First-principles data

crystal  symmetry  case  functional  remark  result
CaPd4Al6  P-6m2  neutral Al interstitial, 33-atom cell, from the pure elements  DFT-r2SCAN  -  E_f 1.23 eV
monoclinic AlGaIn2N5Sc  Cm  -  RPA@r²SCAN  -  enthalpy of mixing ΔH_mix from the Cm end members ScIn2Ga2N5 and ScIn2Al2N5 1.002 meV per atom
(11-20) hexagonal AlAuTi surface  P63/mmc  4.4 Å thick layer  DFT-PBEsol  -  surface formation energy 1.64 J m-2
(100) tetragonal AgAlHg2Se4 surface  I-42m  12.0 Å thick layer  DFT-PBEsol  -  calculated minimum direct energy gap 1.056 eV
monoclinic Al2KNbO6  C2/c  -  DFT-r2SCAN  -  unit-cell parameter a 8.795 Å; cell parameter along the b axis 11.55 Å; lattice constant c 6.143 Å
Sc2PtPd  -  (110) film, about 9 Å thick, with Li for the outermost Pd  mBEEF  -  average DOS within approximately ±0.2 eV of the Fermi level 0.806 states/eV per atom
tetragonal MnNi6Zn  P4/mmm  Al atom occupying a Zn lattice site (Al_Zn), 1/4 substitution  PBEsol+DMFT  -  highest long-lived on-site d-electron moment in the paramagnetic (PM) phase 3.254 μ_B; largest instantaneous d-electron local moment 3.484 μ_B
monoclinic tritin tetroxide  P21/c  Ti atom occupying a Sn lattice site (Ti_Sn) (6-fold site), 1/12 substitution  optB88-vdW  doubtful: it includes the strain energy of another functional's geometry  energy of substitution -4.68 eV
(110) tetragonal GeSi2 surface  I41/amd  5.5 Å thick hydrogen-passivated film  WC  doubtful: the cells may differ in a second way, such as a distortion that only some of them made, so their differences needn't come from the stated change  valence band maximum below the vacuum level 5.26 eV
γ-gallium selenide  -  Ta atom occupying a Se lattice site (Ta_Se) (site 1 of 2), dopant: Ta, 25%  DFT-HSE06  -  calculated E_LUMO − E_HOMO 0.000 eV
Cs2AgF4  I4/mmm  -  DFT (LDA)  -  ΔHf -2.27 eV per atom
YIrPtSi2  P4/nmm  neutral Si vacancy (4-fold site), 40-atom cell, from the pure elements  r²SCAN+SOC  doubtful: it includes the strain energy of another functional's geometry  E_f 1.38 eV